First-principles data

4H-SiC (space group P63mc), Cl_{C}-F_{i} pair, 4H polytype, charge +1, spin 1/2, on the hexagonal site of C, about C1 symmetry, nucleus: Cl with 4 Si at 2.06 to 2.55 Å and 1 F at 2.18 Å, part of the defect, 2.55 Å from the atom with the most spin; DFT-HSE06 (remark: the isotropic part lacks core polarization; in a test radical the isotropic part was over 25% off the all-electron value); isotropic ³⁵Cl hyperfine coupling a: 69.9 MHz; axial ³⁵Cl hyperfine coupling b (A∥ = a + 2b): 2.48 MHz